Simulation summary

## a-InGaZnO₄ cooled at a rate of 3 × 10¹² K/s, H atom (neighbours Zn at 1.65 Å (which has 3 O), Ga at 1.76 Å (3 O); nearest O at 2.73 and 2.75 Å; H at 2.27 Å) at an O vacancy holding two H (charge 0; as two H on metals; the missing O was bonded to 2 In, 1 Ga and 1 Zn; nearest metals Ga at 1.7 Å, Zn at 2.0 Å, In at 2.2 Å, In at 2.6 Å and Zn at 3.3 Å)
r2SCAN meta-GGA results
remark: such values missed their lab check, which had only other elements; a learned potential made the glass
quadrupole coupling C_Q of ²H: 0.056 MHz
field-gradient asymmetry η: 0.42